Simulation summary

Formula; System; Functional; Remark; Result
Si2H6 adsorbed on bare NiSi(010), in the setting Pnma, whose b is the shortest axis; coverage 0.89 per nm², intact; r2SCAN+rVV10; "the thin slab distorts; the surface is metastable, as it has a lower form; at best metastable, as a reacted form is lower in r2SCAN+rVV10"; work function change on adsorption -0.17 eV
isolated slab with 6 metal-atom layers built from bulk P21/c HfO2 in the (010) orientation; adsorbate-free (1 × 2) surface unit cell; HSE06 on r2SCAN+rVV10 geometries; "this method missed its lab check; the k-mesh can miss a band edge"; ionisation energy (from the bulk band edge, mean of both faces) 9.02 eV
In-Sn-O in the amorphous phase, cation composition In:Sn = 5:1; -; DFT-r2SCAN; "a learned potential made the glass; not checked against measurements"; "share of Sn atoms with coordination number 5 25 %; share of Sn atoms with coordination number 6 73 %; share of Sn atoms with coordination number 7 2 %"
S/W(100) (bcc) with one S adatom per cell; A = 161 Å² per surface cell; r2SCAN + Boltzmann transport; "this method missed its lab check; the bare face reconstructs in this cell"; "diffuseness 1 - p of electron scattering (share of drift momentum lost, 0 if specular) 0.607; added resistivity times thickness per surface of a thick film 11.82 μΩ cm nm; diffuse-scattering cross-section per defect 29.1 Å²; rise in resistivity times thickness over the clean surface's, scaled to one defect per nm² 5.65 μΩ cm nm"
a 3-atom Cu cluster on bare Ge(100), with buckled dimers (p(2×2)); unreacted with the surface; r2SCAN+rVV10; "this method missed its lab check; may include a change of the surface itself; an atom lies within the surface"; energy of the heaped or upright form less the flat-lying form -0.20 eV
pseudomorphic AlAs on GaAs(001); "As atom (bonded to 2 Al at 2.45 Å and 2 Ga at 2.46 Å; 0.7 Å into the GaAs from the interface) in a stack"; r2SCAN ΔSCF on HSE06 geometries; "atoms' shifts narrowly missed their lab check; one small model of the interface"; core-level As 3d binding-energy shift (relative to the mean line inside the GaAs) -0.09 eV
In-Ga-Zn oxide (amorphous, 2:2:1 metal atomic ratio); "O atom (bonded to 1 In and 2 Ga; 3.44 Å from the defect) at interstitial H (charge -1; as a hydroxyl; nearest metals In at 2.6 Å, In at 2.8 Å, In at 2.9 Å, Ga at 3.0 Å and In at 3.1 Å)"; DFT-r2SCAN; "such values missed their lab check; a learned potential made the glass; the structure isn't a minimum in HSE06; metals trap two of the electrons, and in HSE06 such forms are almost never as stable as charge +1; includes a lasting rearrangement of the glass"; "quadrupole coupling C_Q of ¹⁷O 5.58 MHz; field-gradient asymmetry η 0.13"
amorphous Ta2O5 with 4.7×10¹⁴ OH/cm²; "tricarbonyl(trimethylenemethane)ruthenium adsorbed on a full inhibitor layer of acetic acid (bound by AcOH + OH* → C2H3O2* + H2O; 3.9 per nm²), lateral cell area: 1.27 nm²"; rev-vdW-DF2//r2SCAN+rVV10; "not checked against measurements; one patch of a glass that a learned potential made; the slab has a lower form"; molecular adsorption energy (negative if bound) -0.65 eV
low-density amorphous InGaZnO4 (4.75 g/cm³); "O atom (bonded to 2 In, 1 Ga and 1 Zn; 3.06 Å from the defect) at an O vacancy holding one H (charge +1; as H on metal; the missing O was bonded to 3 In; nearest metals In at 2.2 Å, In at 2.2 Å, In at 3.0 Å, Zn at 3.2 Å and In at 3.7 Å)"; DFT-r2SCAN; "such values missed their lab check; a learned potential made the glass"; "quadrupole coupling C_Q of ¹⁷O -3.19 MHz; field-gradient asymmetry η 0.70"
amorphous WO3 with 4.1 × 10¹⁴ OH/cm² (model of W native oxide); bis(cyclopentadienyl)dihydridomolybdenum adsorbed, lateral cell area: 1.46 nm²; HSE06-D3(BJ)//r2SCAN+rVV10; "not checked against measurements; one patch of a glass that a learned potential made"; molecular adsorption energy (negative if bound) -1.37 eV
atomic Br adsorbed on Si0.5Ge0.5(100)-(2×1), with one H on each dimer atom; adsorbate density 0.82 nm^-2; RPBE-D3//r2SCAN+rVV10; "not checked against measurements; one random arrangement of the alloy; a bond of the surface opens"; "adsorption energy (negative if bound) -1.66 eV; adsorption energy (against half a free Br2 molecule) -0.54 eV"
near-interfacial V_O defect with one H atom added, a-HfO2 on a-InGaZnO4; 1.0 Å into the a-InGaZnO4 from interface 1; DFT-HSE06; "one site in one model; a metastable level; the glass itself may hold the carrier; the passivant doesn't stay bonded at the defect; includes a wider rearrangement of the stack; its depth differs with its charge; this method missed its lab check"; transition level above valence band of amorphous InGaZnO4 (+2/+1) 2.12 eV
Langmuir–Hinshelwood step Al(N(CH3)2)3* + RuF5* → Al(N(CH3)2)3F* + RuF4* on the Al-terminated RuAl(100) slab; -; harmonic transition-state theory on rev-vdW-DF2; "this method missed its lab check on barriers; the saddle has no imaginary mode on a rigid slab; further bonds break past the saddle"; "log10 of the forward rate constant in s⁻¹ (200 °C, per site at unit coverages) 11.0; log10 of the forward rate constant in s⁻¹ (300 °C, per site at unit coverages) 11.3; log10 of the forward rate constant in s⁻¹ (400 °C, per site at unit coverages) 11.5; log10 of the backward rate constant in s⁻¹ (300 °C, per site at unit coverages) -5.6"
Ga-Zn-O in the amorphous phase (Ga:Zn at. ratio 1:2); "Zn atom (neighbours O at 1.95, 2.02, 2.03 and 2.06 Å; nearest metal Zn at 3.02 Å; 4.21 Å from the defect) at an O vacancy (charge +1; the missing O was bonded to 1 Ga and 2 Zn; nearest metals Ga at 1.8 Å, Zn at 2.1 Å, Zn at 2.3 Å, Zn at 3.2 Å and Ga at 3.4 Å)"; HSE06 on r2SCAN geometries; "not checked against measurements; a learned potential made the glass; it may ionize in a larger cell; the isotropic part lacks core polarization; this form is never the stable one in HSE06"; "isotropic ⁶⁷Zn hyperfine coupling 34.3 MHz; principal ⁶⁷Zn hyperfine value (smallest in size) 33.4 MHz; principal ⁶⁷Zn hyperfine value (middle in size) 33.7 MHz; principal ⁶⁷Zn hyperfine value (largest in size) 35.7 MHz"
slab model of the tetragonal Hf0.5Zr0.5O2 (100) surface (P42/nmc, free-standing, 8 cation layers); Miller indices referred to a 3.6 × 3.6 × 5.2 Å cell, alternating Hf and Zr planes, 1 H2O adsorbed per 37 Å² cell on each surface; r2SCAN+rVV10; "not checked against measurements; it may have no barrier to the lower form; sensitive to the arrangement of H; only metastable"; "spacing between cation layers 1 and 2 (counted from the face with the higher vacuum level) 1.636 Å; spacing between cation layers 2 and 3 (counted from the face with the higher vacuum level) 1.871 Å; spacing between cation layers 3 and 4 (counted from the face with the higher vacuum level) 1.770 Å; spacing between cation layers 4 and 5 (counted from the face with the higher vacuum level) 1.833 Å; spacing between cation layers 5 and 6 (counted from the face with the higher vacuum level) 1.701 Å; spacing between cation layers 6 and 7 (counted from the face with the higher vacuum level) 2.011 Å"
a shorted capacitor of wurtzite Al0.67Sc0.33N (0001) between Ti-ended TiN(111) electrodes; 8 cation planes thick, ordered alloy with zigzag chains of the rarer cation, rock-salt TiN strained to fit the film, single domain, with 1/3 N added for each outermost cation at its top interface, polarized away from the top interface, at the interface that the polarization points away from; r2SCAN+rVV10; "not checked against measurements; the electrode is strained by up to 5.6%; an interface reacted"; "areal density of contacts from the film's N to the electrode's Ti 43.4 per nm²; shortest length of contacts from the film's N to the electrode's Ti 1.91 Å; mean length of contacts from the film's N to the electrode's Ti 2.20 Å; areal density of contacts from the film's Al to the electrode's Ti 14.5 per nm²; shortest length of contacts from the film's Al to the electrode's Ti 2.52 Å; mean length of contacts from the film's Al to the electrode's Ti 2.79 Å"